{"formula": "Mo", "sg": "Im-3m", "case": "[-111]-oriented step edge on the (211) face, obtained from the unreconstructed stepped (523) surface with single-layer steps and 11.1 Å terraces", "xc": "r²SCAN+rVV10 on rescaled PBEsol geometries", "remark": "such dipoles came out smaller than the few measured ones", "step-induced dipole moment μ per edge repeat (μ > 0 lowers the work function) [D]": -0.043}
{"formula": "Cu", "sg": "Fm-3m", "case": "[001]-oriented step edge on the (110) face, obtained from the unreconstructed stepped (430) surface with single-layer steps and 8.8 Å terraces", "xc": "LDA on rescaled PBEsol geometries", "remark": "rough, as it depends on the slab's thickness; such dipoles came out smaller than the few measured ones", "step-induced dipole moment μ per edge repeat (μ > 0 lowers the work function) [D]": 0.023}